Calculated properties

At the PBEsol ΔSCF on HSE06 geometries level, a C atom (bonded to 1 H at 1.09 Å and 3 Si at 1.86 Å; bonded to the added H; 2.2 Å into the 4H-SiC from the interface) at a Si vacancy with added 2 H (charge -2; 2.2 Å into the 4H-SiC from the interface) in a stack of SiO2/4H-SiC(11-20) interface (remark: atoms' shifts narrowly missed their lab check; one small model of the interface) shows a C 1s BE shift (reference: mean peak position inside defect-free 4H-SiC) of -1.08 eV, an initial-state contribution to the C 1s core-level shift relative to the mean line position inside defect-free 4H-SiC of -1.43 eV and a final-state shift ΔE_final(C 1s) vs. the mean line inside defect-free 4H-SiC of 0.35 eV.